Calculated properties

Task: estimate the HSE06+D3 result for BiInSe₂S (R3m).
Answer: theoretical minimum direct energy gap 1.13 eV, calculated density 6.92 g/cc and signed distance to the hull of all other phases (positive above) 21 meV per atom

Q: What does HSE06 give for Bi₂O₃ (bismuth trioxide) (P4̄2₁c)?
A: The theoretical minimum direct energy gap is 2.56 eV and the theoretical fundamental gap including spin–orbit effects is 2.41 eV.
In the lab, Bi2O3 (P-421c) shows a band gap of 2.58 eV (β, tetragonal).

Task: estimate the HSE06 result for Li2BeSe2 (Ibam).
Answer: theoretical minimum direct energy gap 3.88 eV

Q: What does HSE06 give for CsAu (cesium auride) (Pm3̄m)?
A: The theoretical minimum direct energy gap is 1.63 eV.

Q: What does HSE06 give for GaSeCl (Pnnm)?
A: The theoretical minimum direct energy gap is 3.51 eV.

Q: What does r2SCAN give for lithium niobate-type magnesium metatitanate?
A: The theoretical minimum direct energy gap is 4.06 eV.
In experiments on MgTiO3 (R-3), the band gap is 3.7 eV (298 K).

Q: What does r2SCAN give for chalcopyrite MgSiSb₂?
A: The theoretical minimum direct energy gap is 1.23 eV and the theoretical fundamental gap including spin–orbit effects is 1.05 eV.

Task: estimate the HSE06 result for Pb₂Sn₂S₃I₂ (P3̄m1).
Answer: theoretical minimum direct energy gap 1.03 eV